First-principles data

orthorhombic Ru5CrZr6 (space group Immm, orthorhombic) by r2SCAN → net spin moment 0.16 Bohr magnetons per atom